DFT results

compound & symmetry & system & method & remark & result & experimental value \\
\hline
NbWGeSi3 & Amm2 & neutral Ge-on-W antisite, 36-atom cell & GGA-PBEsol & - & mean outward relaxation of the nearest neighbours around the defect 0.090 Å; maximum host-atom displacement Δr_max 0.108 Å & - \\
RuZrCaSrO6 & I-4, No. 82 & - & GGA-PBE & doubtful: it includes the strain energy of another functional's geometry & ΔE_mix vs. I4/m Sr2ZrRuO6 and I4/m Ca2ZrRuO6 4.807 meV atom⁻¹ & - \\
ordered Sc0.5In0.5N & Pmmn, No. 59 & - & DFT-LDA & - & relative permittivity ε_r (electronic contribution, averaged over directions) 9.115; static refractive index n(0) averaged over directions 3.019 & - \\
ordered Zr0.5Ti0.5H2 & C2/m, No. 12 & O_{i}× center, 24-atom cell & r2SCAN meta-GGA & - & density of states within about 0.4 eV of the Fermi energy 0.345 states/eV per atom & - \\
PtTiSi2 & Pmn2_1, No. 31 & - & GGA-PBEsol & - & average volume per atom 15.1 Å³/atom & - \\
Zn5MgO6 & P31m, No. 157 & (10-10) facet, 14.8 Å film & rigid-ion Morse (force field) & - & γ_surf 1.28 J/m2 & - \\
ordered PbS0.5Se0.5 & R-3m, No. 166 & - & PET-OMat-S (machine-learned potential) & - & average volume per atom 28.5 Å³/atom & - \\
CuO & F-43m & N substituting for O, 25% N & GGA-PBEsol & - & density of states within about 0.4 eV of the Fermi energy 0.763 states/eV per atom & - \\
PtTiS3Te & - & two-dimensional structure & GGA-PBEsol & doubtful & density of states within about 0.4 eV of the Fermi energy 0.261 states/eV per atom & - \\
ZnGeN2 & P21/c & (010) surface, 12.7 Å film & GGA-PBEsol & - & mean nearest-neighbour distance 1.869 Å; vertical distance between the film's topmost and bottommost nuclei 11.28 Å; smallest interatomic separation 1.745 Å & - \\
PtK3O2 & P4_2/mnm, No. 136 & (100) facet, 6.3 Å film & GGA-PBE & - & mean nearest-neighbour distance 2.253 Å; vertical distance between the film's topmost and bottommost nuclei 4.942 Å; smallest interatomic separation 1.901 Å & - \\
Mg4InSb & R-3m & neutral N interstitial, 24-atom cell & GGA-PBEsol & - & maximum host-atom displacement Δr_max 2.056 Å & - \\
W2MoSi6 & C222 & neutral W vacancy, 36-atom cell & GGA-PBE & - & mean outward relaxation of the nearest neighbours around the defect -0.082 Å; maximum host-atom displacement Δr_max 0.130 Å & - \\
gamma-MoC & P-6m2, No. 187 & (11-20) facet, 7.2 Å film & GGA-PBEsol & - & E_vac − E_F 4.31 eV & MoC (phase not stated): work function 3.8 eV \\
SnHfS2Se2 & P2/m, No. 10 & - & MACE-MPA-0+D3(BJ) (machine-learned potential) & - & G_VRH 21.90 GPa; VRH Young's modulus 54.62 GPa; Poisson's ratio (Voigt–Reuss–Hill average) 0.247 & - \\
Al2PAs & Pmc21 & - & PET-OMAD-S (machine-learned potential) & - & average volume per atom 21.6 Å³/atom & - \\